DFT results

* BiCrS2Br2 (space group Pmm2), under uniaxial strain of +1.2% in the [010] direction: rev-vdW-DF2 net magnetic moment 0.50 μB/atom
* Co5Pd2SiGe3 (space group P-6m2), at 6 GPa: r2SCAN meta-GGA net magnetic moment 0.56 μB/atom
* EuIn2Si2 (space group P4mm), on the lattice of CaIn2Si2: DFT (PBEsol) net magnetic moment 1.38 μB/atom
* vanadium dioxide(B), strained +4.5% in shear between [010] and [100]: DFT-LDA net magnetic moment 0.33 μB/atom